DFT results

compound & space group & system & functional & E_form [eV/atom] \\
\hline
triclinic Mo2N7Sr5 & P-1, No. 2 & - & r2SCAN & -1.11 \\
tetragonal BaPRu & P4/nmm, No. 129 & - & r2SCAN+rVV10 & -0.97 \\
ZnxNi1−xO (x = 0.938) & P63mc, No. 186 & random-alloy phase & r2SCAN & -1.58 \\
BiFexAl1−xO3 (x = 0.75) & R3c, No. 161 & random-alloy phase & r2SCAN+U & -1.73 \\
hexagonal Ge3Mn3O15Sr4 & P63/m, No. 176 & - & r2SCAN & -2.46 \\
tetragonal S4SeZn5 & I-4m2, No. 119 & - & r2SCAN & -0.95 \\
CaxY1−xVO3 (x = 0.625) & Pnma, No. 62 & random-alloy phase & r2SCAN+U & -3.08 \\
orthorhombic Al4O7Sn & Pmn21, No. 31 & - & r2SCAN & -2.88 \\
rhombohedral Ag9CaIn2 & R-3m, No. 166 & - & r2SCAN & -0.07 \\
TiTeS & P-3m1, No. 164 & random-alloy phase & r2SCAN+rVV10 & -1.16 \\
(VxCr1−x)2WO6 (x = 0.75) & P42/mnm, No. 136 & random-alloy phase & r2SCAN+U & -2.40 \\
triclinic CoCu2F8 & P-1, No. 2 & - & r2SCAN+U+rVV10 & -1.82 \\
InxY1−xN (x = 0.867) & P63mc, No. 186 & random-alloy phase & r2SCAN & -0.31 \\
CuNb2O6 & Pbcn & - & r2SCAN & -2.41 \\
InN0.967P0.033 & P63mc & random alloy & r2SCAN & -0.09 \\
monoclinic strontium yttrium ruthenate & P21/c, No. 14 & - & r2SCAN & -2.73 \\
Ti0.75Ta2.25Ge & I-4, No. 82 & random-alloy phase & r2SCAN & -0.36 \\
monoclinic CuF6Ga & C2/m, No. 12 & - & r2SCAN+rVV10 & -2.25 \\
cubic Mg3O4Zn & P-43m, No. 215 & - & r2SCAN & -2.53 \\
NixMn1−xMoO4 (x = 0.75) & P2/c, No. 13 & random-alloy phase & r2SCAN+U & -1.82 \\
CaFeF5 & P21/c & - & r2SCAN+U & -3.32 \\
Cu2Cd0.25Mg0.75SiSe4 & Pmn21, No. 31 & random-alloy phase & r2SCAN & -0.60 \\
BaNb0.5Sn0.5O3 & Pm-3m & random alloy & r2SCAN & -2.76 \\
GdV0.25Cr0.75O3 & Pnma & random alloy & r2SCAN+U & -3.18 \\
Zr3TiN4 & R-3m & - & r2SCAN & -1.90 \\
tetragonal AgCu2S4Sb & I-42m, No. 121 & - & r2SCAN & -0.26 \\
hexagonal C3GaNb4 & P63/mmc, No. 194 & - & r2SCAN & -0.66 \\
Ca3MnN3 & Cmcm & - & r2SCAN & -1.04 \\
Co2Fe0.25Mn0.75Al & Fm-3m, No. 225 & random-alloy phase & r2SCAN & -0.37 \\
W1−xMox (x = 0.75) & Im-3m, No. 229 & random-alloy phase & r2SCAN & 0.00 \\
monoclinic NiSe4Te & C2/m, No. 12 & - & r2SCAN+rVV10 & -0.07 \\
Ir2CuAl4 & R-3m & - & r2SCAN & -0.77 \\